DFT results

Task: estimate the DFT-r2SCAN result for the Cl-doped Σ3(110) twist grain boundary in bcc molybdenum (one solute atom per 0.84 nm²) (remark: not checked against measurements).
Answer: surface segregation energy from a substitutional site in bulk Mo, solute at its most stable site on either fracture surface (negative if bound) -6.29 eV

Q: What does DFT-r2SCAN give for interfacial Nb in the Mo(110)/N-TiN(111) coincidence interface (N-terminated TiN) (one solute atom per 0.98 nm², matched at 14:13 surface cells, rotated by 0.8°, TiN strained by 0.2% and -2.7%) (remark: not checked against measurements; an idealized interface, with no sites tried inside the TiN; the fracture surfaces are metastable)?
A: The free-surface segregation energy of a solute from a substitutional site in bulk Mo to the Mo fracture surface (negative if bound) is -0.25 eV.